Calculated properties

Formula; Space group; Functional; ΔE_f [eV/atom]
Sr₃Hf₃Sb₂P₄; P1̄, triclinic; WC; -1.1
BaCaScTaO6; F-43m; PBEsol; -3.2